DFT results

Crystal & Space group & Theory & Electrical resistivity of a square nanowire 8 nm wide at 300 K [micro-ohm cm] \\
\hline
tetragonal Al6Co5Fe5Si4 & I-4 & DFT (PBEsol) & 37.3 \\
L12 scandium trialuminide & - & DFT (PBEsol) & 26.2 \\
hexagonal B6ScTi2 & P6/mmm & DFT (PBEsol) & 18.5 \\
cubic AlFe4Si3 & Im-3m & DFT (PBEsol) & 20.9 \\
tetragonal CuNSc2 & P4/mmm & DFT (PBEsol) & 26.0 \\
cubic Al3Be17Co4 & P-43m & DFT (PBEsol) & 49.4 \\
tetragonal GeZr2 & I4/mcm & DFT (PBEsol) & 17.1 \\
TcAl2 & P6222 & DFT (PBEsol) & 53.5 \\
AlB2-type niobium diboride & P6/mmm & DFT (PBEsol) & 15.9 \\
beta-brass (CuZn) & Pm-3m & DFT (PBEsol) & 11.8 \\
hexagonal CaCu5 & P6/mmm & DFT (PBEsol) & 10.3 \\
orthorhombic B6Nb5Ni2Tc & Amm2 & DFT (PBEsol) & 39.2 \\
orthorhombic Cu2Y & Imma & DFT (PBEsol) & 27.5 \\
tetragonal Be5CoNi3 & I4mm & DFT (PBEsol) & 23.9 \\
K2Mo3ReO12 & Fmmm & DFT (PBEsol) & 20.1 \\
rhombohedral BCMg2 & R3m & DFT (PBEsol) & 16.0 \\